Within evGW0@r2SCAN, rhombohedral lead zirconium oxide (PbZrO$_{3}$) (R$\bar{3}$, #148) is found to have a calculated band-gap energy of 4.2 eV.
Within r2SCAN, tetragonal calcium indium oxide (CaIn$_{2}$O$_{4}$) (I4/mmm, #139) is found to have an electron band mass of 0.23 m0.